When the NiTiGe<sub>2</sub> (010) surface (space group Pmn2<sub>1</sub>, no. 31) (11.8-Å-thick slab) is calculated with PET-OMat-S (machine-learned potential), the surface energy is 1.1 J/m2. We ran EAM (force field) on the MoTi (010) surface (space group Cmmm, no. 65) (11.6-Å-thick slab) and found that its surface energy is 1.8 J/m2. We ran DFT-PBE on the Si<sub>2</sub>CGe (100) surface (space group Pmn2<sub>1</sub>, no. 31) (10.0-Å-thick slab) and found that its surface energy is 0.4 J/m2. When the ordered In<sub>0.5</sub>Ga<sub>0.5</sub>As (100) surface (space group Pmn2<sub>1</sub>, no. 31) (4.2-Å-thick slab) is calculated with PET-OMat-S (machine-learned potential), the surface energy is 0.4 J/m2. We ran DFT-PBE on the (100) surface of Cs5ClBr4 (space group I4/m) (5.6 Å film) (remark: doubtful: it includes the strain energy of another functional's geometry) and found that its surface energy is 0.1 J/m2. We ran CHGNet 0.3.0 (machine-learned potential) on the (101) surface of ThCr2Si2-type BaCo2As2 (space group I4/mmm) (3.8 Å film) and found that its surface energy is 0.7 J/m2. We ran PET-OMAD-S (machine-learned potential) on the ordered In<sub>0.25</sub>Al<sub>0.75</sub>N (11-20) surface (space group P3m1, no. 156) (4.8-Å-thick slab) and found that its surface energy is 1.9 J/m2. We ran SevenNet-0 (machine-learned potential) on the rhombohedral lanthanum oxyfluoride (11-20) surface (space group R-3m, no. 166) (6.0-Å-thick slab) and found that its surface energy is 0.8 J/m2. When the Ga<sub>3</sub>NPAs (010) surface (space group Cm, no. 8) (5.5-Å-thick slab) is calculated with vdW-DF-cx (remark: doubtful: it includes the strain energy of another functional's geometry), the surface energy is 0.9 J/m2. When the B3 aluminum antimonide (110) surface (4.4-Å-thick slab) is calculated with DFT-PBEsol, the surface energy is 0.5 J/m2. We ran PBEsol+D3 on the chalcopyrite copper indium sulfide (110) surface (7.9-Å-thick slab) (remark: doubtful: it includes the strain energy of another functional's geometry) and found that its surface energy is 0.7 J/m2. When the ordered W<sub>0.2</sub>Mo<sub>0.8</sub> (010) surface (space group Fmmm, no. 69) (6.7-Å-thick slab) is calculated with EAM (force field), the surface energy is 2.2 J/m2. We ran DFT-PBEsol on the hafnium silicon selenide (100) surface (space group P4/nmm, no. 129) (7.1-Å-thick slab) (remark: doubtful: it includes the strain energy of another functional's geometry) and found that its surface energy is 1.8 J/m2. When the α-copper indium diselenide (110) surface (8.2-Å-thick slab) is calculated with PBEsol+D3(BJ) (remark: doubtful: it includes the strain energy of another functional's geometry), the surface energy is 0.7 J/m2. We ran DFT-r2SCAN on the CuRuBC (010) surface (space group Amm2, no. 38) (3.5-Å-thick slab) (remark: doubtful: it includes the strain energy of another functional's geometry) and found that its surface energy is 1.8 J/m2. We ran DFT-PBEsol on the (0001) surface of Ag2In3 (space group P-3m1) (17.5 Å film) and found that its surface energy is 0.5 J/m2. When the δ′-Al<sub>3</sub>Li (111) surface (space group Pm-3m, no. 221) (14.0-Å-thick slab) is calculated with PBE+D3 (remark: doubtful: it includes the strain energy of another functional's geometry), the surface energy is 1.1 J/m2. When the ordered Mg<sub>0.5</sub>Zn<sub>0.5</sub>O (11-20) surface (space group R-3m, no. 166) (7.5-Å-thick slab) is calculated with PW91, the surface energy is 2.0 J/m2. When the (11-20) surface of PbSiC2 (space group P3m1) (3.4 Å film) is calculated with DFT-PBE, the surface energy is 0.9 J/m2. We ran AM05 on the bcc gold (110) surface (9.3-Å-thick slab) (remark: doubtful: it includes the strain energy of another functional's geometry) and found that its surface energy is 1.1 J/m2. In the lab, Au (Fm-3m) shows a mean surface energy of 1.41 J/m² (at melting point, in vacuum, zero creep). We ran DFT-PBEsol on the (11-20) surface of In5P2As3 (space group R3m) (6.4 Å film) and found that its surface energy is 0.6 J/m2. When the gallium niobate (001) surface (space group C2/m, no. 12) (6.3-Å-thick slab) is calculated with DFT-PBEsol, the surface energy is 0.7 J/m2. When the Ni<sub>4</sub>Fe (100) surface (space group C2/m, no. 12) (10.8-Å-thick slab) is calculated with optB88-vdW (remark: doubtful: it includes the strain energy of another functional's geometry), the surface energy is 2.7 J/m2. We ran DFT-PBE on the AuScGe (110) surface (space group F-43m, no. 216) (8.9-Å-thick slab) and found that its surface energy is 1.4 J/m2.